Calculated properties

Compound; Space group; Method; Bulk modulus [GPa]
rhombohedral AuAlS2; R-3m; DFT (LDA); 92
Ba2CaAu; P4/mmm; PET-MAD-S 1.6 (machine-learned potential); 20
tetragonal Ba4AsBiO; I4mm; PET-OMAD-S (machine-learned potential); 32
rhombohedral CaAl2SnO6; R3; MACE-MPA-0 (machine-learned potential); 157
orthorhombic Hf2N2Se; Immm; MACE-MPA-0+D3(BJ) (machine-learned potential); 114
WCu2Ni; I4/mmm; SevenNet-0 (machine-learned potential); 212
W2MoSi6; Fmmm; PET-OMAD-S (machine-learned potential); 211
tetragonal Pt2CuAl; I4/mmm; PET-MAD-S 1.6 (machine-learned potential); 192
tetragonal Mg3Sc2Ru; P4/mmm; DFT-PBEsol; 58
tetragonal BeCd2ZnTe4; I-4; PET-MAD-S 1.6 (machine-learned potential); 45
monoclinic Ti3MoAl4; C2/m; PET-OMAD-S (machine-learned potential); 127
orthorhombic CoPdB2; Amm2; MACE-MPA-0 (machine-learned potential); 226